Task: estimate the PBEsol result for delafossite AgLuO2 (uniaxially strained by +0.5% along [11-20]).
Answer: E_strained − E_unstrained 0.128 meV per atom and uniaxial stress σ (positive in tension) 0.738 GPa

Task: estimate the PET-OMat-S (machine-learned potential) result for monoclinic Ge3Si3N8 in C2 (-1% equibiaxial strain in (010)).
Answer: E_strained − E_unstrained 2.056 meV per atom and ⟨σ∥⟩ (tension positive) -3.120 GPa

Task: estimate the PBEsol result for MgZn5O6 in P3m1 (+1.5% biaxial strain in the (10-10) plane).
Answer: E_strained − E_unstrained 2.921 meV per atom and ⟨σ∥⟩ (tension positive) 2.769 GPa

Task: estimate the PBE+D3(BJ) result for tetragonal BiOI in P4/nmm ((001) biaxial strain, ε∥ = +1.6%, ε⊥ = 0).
Answer: E_strained − E_unstrained 5.003 meV per atom and ⟨σ∥⟩ (tension positive) 2.142 GPa

Task: estimate the SevenNet-0 (machine-learned potential) result for InAlO3 in R3c (-1% uniaxial strain along [1-100]).
Answer: E_strained − E_unstrained 0.816 meV per atom and uniaxial stress σ (positive in tension) -2.497 GPa

Q: What does LDA give for rock salt PbS (uniaxially strained by -0.75% along [001])?
A: The E_strained − E_unstrained is 0.778 meV per atom and the uniaxial stress σ (positive in tension) is -1.235 GPa.

Task: estimate the SevenNet-0 (machine-learned potential) result for HfTiCu2Ge2 in I4mm (+1.2% biaxial strain in the (110) plane).
Answer: E_strained − E_unstrained 2.567 meV per atom and ⟨σ∥⟩ (tension positive) 2.137 GPa

Q: What does PBE give for Ge2STe in Pm (+1% biaxial strain in the (001) plane)?
A: The E_strained − E_unstrained is 1.391 meV per atom and the ⟨σ∥⟩ (tension positive) is 0.837 GPa.

Q: What does SevenNet-0 (machine-learned potential) give for TiCrAlC in P3m1 (-3% uniaxial strain along [0001])?
A: The E_strained − E_unstrained is 6.251 meV per atom and the uniaxial stress σ (positive in tension) is -5.152 GPa.

Q: What does PET-MAD-S 1.6+D3(BJ) (machine-learned potential) give for rhombohedral Bi3SbTe6 in R3m ((0001) biaxial strain, ε∥ = -3%, ε⊥ = 0)?
A: The E_strained − E_unstrained is 15.50 meV per atom and the ⟨σ∥⟩ (tension positive) is -2.613 GPa.

Q: What does MACE-MPA-0 (machine-learned potential) give for monoclinic Ti3Nb5N8 in P2/m (ε = -3% along [010], all other strain components zero)?
A: The E_strained − E_unstrained is 14.89 meV per atom and the uniaxial stress σ (positive in tension) is -15.83 GPa.

Task: estimate the PET-OMat-S (machine-learned potential) result for tetragonal NbTaNa2O6 in P4/mmm (uniaxially strained by +3.6% along [110]).
Answer: E_strained − E_unstrained 11.18 meV per atom and uniaxial stress σ (positive in tension) 7.886 GPa

Q: What does SevenNet-0 (machine-learned potential) give for orthorhombic TiZrSn2O6 in Amm2 (-1.5% equibiaxial strain in (001))?
A: The E_strained − E_unstrained is 4.004 meV per atom and the ⟨σ∥⟩ (tension positive) is -2.990 GPa.

Task: estimate the MACE-MPA-0 (machine-learned potential) result for rhombohedral Li2Si in R-3m (ε = -3% along [0001], all other strain components zero).
Answer: E_strained − E_unstrained 5.378 meV per atom and uniaxial stress σ (positive in tension) -3.454 GPa

Q: What does rigid-ion Morse (force field) give for tetragonal SnTiBa2O6 in P4/mmm (uniaxially strained by +2.4% along [001])?
A: The E_strained − E_unstrained is 4.039 meV per atom and the uniaxial stress σ (positive in tension) is 3.905 GPa.

Task: estimate the GFN1-xTB (tight binding) result for TiO2-II in Pbcn (+1% uniaxial strain along [001], other dimensions held).
Answer: E_strained − E_unstrained 0.831 meV per atom and uniaxial stress σ (positive in tension) 2.847 GPa